DFT results

With r²SCAN, we obtain for the (0001) surface of ScSbO3 in P-31c a γ_surf of 0.02 J/m^2. Calculations on a (001)-oriented surface of orthorhombic CaLaAlSi in Amm2, orthorhombic with r²SCAN yield a γ_surf of 0.59 J/m^2. Calculations on a (210)-oriented surface of orthorhombic TaCoB in Pnma, orthorhombic with r²SCAN yield a γ_surf of 3.08 J/m^2. With r²SCAN+rVV10, we obtain for a (321)-oriented surface of cubic La₄Rh₃ in I4̄3d, cubic (remark: perhaps lowered by a distortion) a γ_surf of 1.13 J/m^2.